formula & symmetry & theory & DMC correction to E$_{coh}$ [eV per atom] \\
\hline
blödite (Na$_{2}$Mg(SO$_{4}$)$_{2}$·4H$_{2}$O) & - & diffusion Monte Carlo on cohesion (with LDA's fixed nodes, against r2SCAN+rVV10) & -0.11 \\
monoclinic Mg$_{3}$Te$_{2}$Se & Cc & diffusion Monte Carlo on cohesion (with LDA's fixed nodes, against r2SCAN+rVV10) & -0.08 \\
cubic K2SiF6 & Fm-3m & diffusion Monte Carlo on cohesion (with LDA's fixed nodes, against r2SCAN) & 0.02 \\
Al2TeSe2 & I41md & diffusion Monte Carlo on cohesion (with LDA's fixed nodes, against r2SCAN) & 0.06 \\
monoclinic potassium hexachlorotellurate & - & diffusion Monte Carlo on cohesion (with LDA's fixed nodes, against r2SCAN+rVV10) & -0.12 \\
ScSbTe3 & R3m & diffusion Monte Carlo on cohesion (with LDA's fixed nodes, against r2SCAN+rVV10) & -0.15 \\
trigonal LiSbTeO$_{6}$ & P$\bar{3}$1c & diffusion Monte Carlo on cohesion (with LDA's fixed nodes, against r2SCAN) & -0.10 \\